First-principles data

| Formula | Space group | Functional | Volume [Å³/atom] |
|---|---|---|---|
| tetragonal Fe4 Ga1 Hf5 | P4/mmm | PBEsol | 15.5 |
| LaFe2PN | Cmcm | r2SCAN | 13.4 |
| Hf2TiCrC4 | C2/m | r2SCAN | 11.0 |
| tetragonal Ni1 O4 Ta1 | I4_1md | PET-OMat-S (machine-learned potential) | 11.2 |
| monoclinic Ge2 S1 Se1 | P2_1/c | rev-vdW-DF2 | 22.2 |
| rhombohedral lithium antimony hexafluoride | R-3 | PET-MAD-S 1.6+D3(BJ) (machine-learned potential) | 12.2 |
| orthorhombic Ag2 Ra1 Se4 Si1 | I222 | PBEsol | 26.2 |
| rhombohedral Rh4 Sc2 Sn1 Zn1 | R-3m | PET-OMat-S (machine-learned potential) | 16.0 |
| hexagonal Be2 Re1 | P6_3/mmc | PET-OMat-S (machine-learned potential) | 9.9 |
| monoclinic Se3 Te1 Zr2 | Cm | r2SCAN+D3(BJ) | 27.1 |
| Ti6Al2O | P-3m1 | PBEsol | 14.7 |
| monoclinic Al3 Ga2 P5 | C2 | PET-OMAD-S+D3(BJ) (machine-learned potential) | 19.8 |